Computed values

| crystal | symmetry | theory | remark | result | measured |
|---|---|---|---|---|---|
| 2H-WTe₂ | P6₃/mmc | r²SCAN | doubtful: it includes the strain energy of another functional's geometry | formation energy -0.11 eV per atom | WTe2 (Pmn21): formation enthalpy = -38 kJ/mol (single crystal, 298.15 K, fluorine combustion calorimetry) |
| KCuC₂ | P4₂/mmc | mBJ | - | mean electron effective mass 0.48 electron masses | - |